Simulation summary

When ScGaN2 (P3m1) (at 5 GPa) is calculated with DFT-PBE, the cell volume per atom is 13 Å³ per atom.

We ran DFT-PBE on Li3SbTe4 (I-42m) and found that its enthalpy of formation is -0.5 eV atom⁻¹.

We ran DFT-PBE on TaSi7C8 (P3m1) and found that its density ρ is 4.480 g/cc, its nearest-neighbor distance averaged over all atoms is 1.912 Å, its cell length a is 3.122 Å, its unit-cell parameter c is 20.80 Å and its average Ta-site bond length (4 nearest neighbors) is 2.075 Å.

We ran BLYP on NbFeBi (F-43m) (lattice parameters set to NbFeSb values) and found that its Hill-averaged shear modulus G_H is 57.15 GPa, its Hill-averaged Young's modulus is 154.3 GPa, its C11 is 302.2 GPa, its C12 is 106.8 GPa and its C44 is 39.29 GPa.

We ran DFT-PBE on YSc6N7 (C2/m) (+2% biaxial strain in the (010) plane) and found that its calculated band gap E_g is 0.0 eV.

We ran DFT-r2SCAN on CoCr2O4 (F-43m) (biaxially strained by -0.75% in the (111) plane) and found that its cell length a is 8.315 Å, its density ρ is 5.245 g/cc, its nearest-neighbor distance averaged over all atoms is 1.967 Å, its shortest Co nearest-neighbour distance is 1.957 Å, its first-shell Co bond distance (max.) is 1.964 Å and its ε_⊥ (normal to the (111) plane) is 0.632 %. In the lab, unstrained CoCr2O4 (cubic, Fd-3m) shows a density of 5.14 g/cm³.

We ran CHGNet 0.3.0 (machine-learned potential) on Cs2SiF6 (Fm-3m) (at 2.5 GPa) and found that its lowest optical phonon frequency at Γ (imaginary shown as negative) is 61.95 1/cm.

When rock-salt VC is calculated with GFN1-xTB (tight binding), the polycrystalline longitudinal sound velocity is 7.859 km/s, the transverse wave speed c_T in a polycrystalline solid is 4.398 km/s and the Debye temperature Θ_D from the average sound velocity is 707.0 K.

We ran DFT-PBE on FeCoZnSi (F-43m) and found that its lowest optical phonon frequency at Γ (imaginary shown as negative) is 153.0 1/cm.

We ran optB88-vdW on hexagonal BaCl2 and found that its calculated band gap E_g is 4.5 eV.

When ZrSi2N4 (P21/m) (lattice parameters set to GeSi2N4 values) is calculated with HSE06@PBE, the calculated band gap E_g is 3.3 eV.

We ran DFT-PBE on TaNbN2 (Imm2) and found that its enthalpy of formation is -1.1 eV atom⁻¹.

We ran DFT (LDA) on MgSiF6 (P4/mmm) and found that its calculated minimum vertical band gap is 2.002 eV.

When BiPSe4 (Cmcm) is calculated with DFT-r2SCAN, the cell volume per atom is 31 Å³ per atom.

When InGa3Se4 (P3m1) is calculated with DFT-HSE06, the calculated band gap E_g is 1.4 eV.

We ran PET-OMAD-S (machine-learned potential) on Ge3Ta5C5Sn3 (P3m1) (remark: doubtful: it includes the strain energy of another functional's geometry) and found that its enthalpy of formation is 0.5 eV atom⁻¹.

When HfTiN2 (P4/mmm) is calculated with DFT-PBEsol, the density of states within about 0.2 eV of the Fermi energy is 0.417 states/eV per atom and the average electron speed at the Fermi level is 7.247 10⁵ m/s.

We ran PET-OMat-S+D3(BJ) (machine-learned potential) on Li2ZrN2 (P-3m1) (+3% uniaxial strain along [11-20], other dimensions held) and found that its E_strain is 9.880 meV per atom and its uniaxial stress (+ tensile, − compressive) is 10.39 GPa.

We ran DFT-PBE on BiVS4 (P-6m2) (spins alternating (10-10) planes) and found that its calculated band gap E_g is 0.0 eV.

When CrMnV2O7 (C2) is calculated with DFT-r2SCAN (remark: doubtful: it includes the strain energy of another functional's geometry), the enthalpy of formation is -2.5 eV atom⁻¹.

When CdZnS2 (P3m1) is calculated with PET-OMAD-S (machine-learned potential), the C44 is 20.89 GPa, the Poisson's ratio (Hill) is 0.339, the polycrystalline longitudinal sound velocity is 4.622 km/s, the transverse wave speed c_T in a polycrystalline solid is 2.282 km/s and the Debye temperature Θ_D from the average sound velocity is 272.6 K.

When Al3AsSb2 (I-4m2) is calculated with PET-MAD-S 1.6 (machine-learned potential), the cell volume per atom is 27 Å³ per atom.

When Hg4S3Te (Cm) is calculated with Stillinger-Weber (force field), the lowest optical phonon frequency at Γ (imaginary shown as negative) is 46.13 1/cm.

We ran HSEsol on a free-standing 2D crystal of SnGeS4 (-2% in-plane uniaxial strain perpendicular to the shortest lattice vector) and found that its calculated band gap E_g is 1.6 eV.

We ran DFT (LDA) on CdI2-type SnSe2 (at 2 GPa) and found that its lowest optical phonon frequency at Γ (imaginary shown as negative) is 140.5 1/cm.

When ScBN2 (P3m1) is calculated with PET-OMat-S (machine-learned potential), the enthalpy of formation is -0.8 eV atom⁻¹.

We ran PET-OMat-S (machine-learned potential) on CrFeB4 (P-6m2) (-1% uniaxial strain along [1-100]) and found that its cell volume per atom is 8 Å³ per atom.

When V3Ti3Al2C4 (P3m1) (+0.75% [0001]/[1-100] shear strain) is calculated with MACE-MPA-0 (machine-learned potential), the E_strain is 0.265 meV per atom and the shear stress is 0.955 GPa.

When α-PbO2-type TiO2 (+1.6% axial strain in the [001] direction) is calculated with LAK, the hole eff. mass (directional harmonic avg.) is 1.064 m_0, the E_strain is 2.017 meV per atom and the uniaxial stress (+ tensile, − compressive) is 4.599 GPa. Experimentally, unstrained TiO2 (anatase, I41/amd) has a hole mass of 0.8 m_e.

We ran LDA (VWN) on TaW2Si6 (C2/m) and found that its density of states within about 0.2 eV of the Fermi energy is 0.243 states/eV per atom.

When a sheet of WTe2 (+1.6% uniaxial strain in its plane, at right angles to a shortest lattice vector) is calculated with HSE06@PBE, the ionisation energy is 4.8 eV.

We ran DFT-PBEsol on KYCuO3 (Imm2) and found that its density of states within about 0.2 eV of the Fermi energy is 0.157 states/eV per atom.